Computed values

| Compound | Space group | Case | Method | Remark | Result | measured |
|---|---|---|---|---|---|---|
| triclinic MnHf₂TaN₅ | P1 | - | r2SCAN | - | largest atomic magnetic moment 3.71 μ_B; magnetization 0.00 T; E(lowest non-FM order) − E(FM) -168 meV per magnetic atom | - |
| CuInSn2SiN4 | Cc | - | r²SCAN+rVV10 | - | average volume per atom 15 Å3/atom | - |
| orthorhombic TaReB₄ | Pmma | - | r2SCAN | - | shear modulus 251 GPa; tensile modulus 592 GPa | - |
| orthorhombic Cr₅PdGa₆ | Immm | (0 0 1) face | r2SCAN | - | surface energy per unit area 1.3 J/m^2 | - |
| Ni3ZrO5 | Pc | - | PET-OMat, harmonic, on a structure that the potential relaxed and DFT didn't | - | wavenumber of the lowest-lying q = 0 optical phonon computed with an ML potential (negative for an unstable mode) 46 cm^-1; ω_max(Γ) (MLIP, no LO-TO splitting) 752 cm^-1; MLIP-predicted frequency of the softest cell-doubling mode (negative for an unstable mode) 22 cm^-1; largest imaginary phonon frequency from a machine-learning potential (given as negative, 0 if none) 0 cm^-1; maximum phonon frequency (machine-learning potential) 752 cm^-1; ⟨ω_ph⟩ (ML potential) 317 cm^-1 | - |
| tetragonal Y₂Ge₃N₄ | P4̄2₁m | - | HSE06 | - | computed smallest valence-to-conduction band separation at the same k-point 2.12 eV; crystal density 5.49 g/cc | - |
| triclinic CuCoO(AsO₄) | P1̄ | - | r²SCAN+U+rVV10 | - | largest atomic magnetic moment 1.91 μ_B; magnetization 0.00 T; E(lowest non-FM order) − E(FM) -10 meV per magnetic atom | - |
| orthorhombic SrCuIn₄ | Cmcm | non-spin-polarized | r2SCAN | - | formation enthalpy -0.3 eV per atom | - |
| orthorhombic ZnSn₂Sb₂ | Cmc2₁ | - | r²SCAN+rVV10 | - | formation enthalpy 0.0 eV per atom | - |
| Mn13Pd7Ga | Imm2 | - | r2SCAN | - | largest atomic magnetic moment 3.95 μ_B; magnetization 0.15 T; spin polarization ratio at the Fermi energy (absolute value) 2 %; E(lowest non-FM order) − E(FM) -250 meV per magnetic atom | - |
| hexagonal magnesium fluoride | P6̄m2 | - | r2SCAN | - | net magnetization 0.0 μ_B/atom | - |
| trigonal TlBa₂Hf₂TaO₉ | P3̄m1 | - | r2SCAN | - | crystal density 9.07 g/cc; energy above the convex hull of competing phases 0 meV atom⁻¹; cohesive energy 6.76 eV per atom | - |
| BaNi2Cu2Au2ZnSn2 | Imm2 | - | r2SCAN | - | formation enthalpy -0.3 eV per atom | - |
| orthorhombic Th₃AuAsSe | Imm2 | - | r²SCAN+rVV10 | - | bulk modulus 101 GPa | - |
| monoclinic Cr(BF₄)F₂ | P2₁/m | - | r²SCAN+U | - | crystal density 2.72 g/cc; energy above the convex hull of competing phases 54 meV atom⁻¹ | - |
| rhombohedral AuGeP | R3m | - | r²SCAN+rVV10 | - | crystal density 7.76 g/cc; energy above the convex hull of competing phases 73 meV atom⁻¹; cohesive energy 3.90 eV per atom | - |
| tetragonal AlRuO₄ | P4̄2₁m | - | r2SCAN | - | crystal density 5.44 g/cc; energy above the convex hull of competing phases -9 meV atom⁻¹; cohesive energy 5.53 eV per atom | - |
| orthorhombic CsRuO₂ | Cmcm | - | r2SCAN | - | formation enthalpy -1.2 eV per atom | - |
| orthorhombic Na₂Mg₃Pb₂ | Ibam | - | r²SCAN with spin-orbit coupling | - | signed inversion gap at the r2SCAN level (positive if normal, negative if inverted) -0.42 eV | - |
| triclinic Co₂Zr₂TaN₅ | P1 | - | r²SCAN+rVV10 | - | average volume per atom 11 Å3/atom | - |
| monoclinic Ca₃TiOS₄ | C2/m | - | r2SCAN | - | average volume per atom 20 Å3/atom | - |
| cubic rhenium dinitride | Fd3̄m | - | HSE06 | - | computed E_gap 0.0 eV | - |
| V8BC13H13Se16 | P3 | - | r2SCAN | the magnetic order is undecided | net magnetization 0.2 μ_B/atom | - |
| Hf8C2N3 | C2/m | (001) surface | r2SCAN | - | surface energy per unit area 2.3 J/m^2 | - |
| trigonal Co₂Ga₂Ge | P3̄m1 | - | r2SCAN | - | crystal density 8.25 g/cc; cohesive energy 3.95 eV per atom; DOS at the Fermi level 0.609 per eV per atom | - |
| tetragonal WSbO₅ | I4̄m2 | - | r²SCAN+rVV10 | - | computed E_gap 0.0 eV | - |
| monoclinic CuNi₂CrO₆ | P2₁/m | - | r²SCAN+U | - | largest atomic magnetic moment 1.66 μ_B; magnetization 0.06 T; spin polarization ratio at the Fermi energy (absolute value) 99 %; E(lowest non-FM order) − E(FM) -71 meV per magnetic atom | - |
| CaAg2HfO4 | P42/nnm | - | r2SCAN | - | average volume per atom 20 Å3/atom | - |
| Cs4HgP2 | R-3m | (10-14) surface | r²SCAN+rVV10 | - | surface energy per unit area 0.3 J/m^2 | - |
| AlB2-type TiB2 | P6/mmm | - | r2SCAN | - | crystal density 4.52 g/cc; cohesive energy 6.80 eV per atom; DOS at the Fermi level 0.124 per eV per atom | density 4.5 g/cm³ (pore-free), cohesive energy 6.53 eV per atom (hexagonal, atomization energy from thermochemical data at 298 K) |
| monoclinic MgV₂Se₄ | C2/m | - | r²SCAN+rVV10 | - | average volume per atom 20 Å3/atom | - |
| tetragonal Th₂TaOs₅B₂O₂ | I4/mmm | - | r2SCAN | the magnetic order is undecided | largest atomic magnetic moment 0.21 μ_B; magnetization 0.03 T; spin polarization ratio at the Fermi energy (absolute value) 1 %; E(lowest non-FM order) − E(FM) 3 meV per magnetic atom | - |